Calculated properties

## WVLiCl6 (P312)
r2SCAN+U results
formation energy: -1.4 eV per atom

## FeMn4Sb5 (C2221)
DFT (r2SCAN) results
formation energy: -0.1 eV per atom